DD-PBE0 on HSE06 geometries gives Pd replacing Ga (PdGa) in beta-gallium oxide in C2/m, monoclinic (charge -1, spin 1, on the Ga site with 6 O at a mean 2.00 Å, about Cs symmetry, nucleus: Ga with 4 O at 1.79 to 1.87 Å, 3.4 Å from the atom with the most spin, mean of 2 alike) a C_Q(⁶⁹Ga) of 22.1 MHz and a Voronoi spin population of the atom of 0.004 electrons.